Simulation summary

[MACE-MPA-0 (machine-learned potential)] NiPdGeSi [Pm]: B_0 = 137 GPa
[LDA] AlInGa2S6 [R3], +3% uniaxial strain along [11-20]: orientationally averaged effective hole mass (harmonic average) = 0.582 m_0, strain energy per atom = 5.515 meV/atom, σ (uniaxial, tension positive) = 3.280 GPa
[MACE-MPA-0+D3(BJ) (machine-learned potential)] MgZn5S6 [P3m1]: V/N = 20.0 Å3/atom
[WC] Hf2ZrTaSe8, sheet, +1% uniaxial strain in its plane, at right angles to a shortest lattice vector, other dimensions held: work function Φ = 5.14 eV